Crystal	Symmetry	Functional	Result
ZrVS2Se2	P2/m, no. 10	r²SCAN+D3(BJ)	formation energy per atom -1.3 eV atom⁻¹
AlB2-type hafnium diboride	P6/mmm, no. 191	PBEsol	mean density of states in a window of roughly ±0.4 eV centred on E_F 0.094 states/eV per atom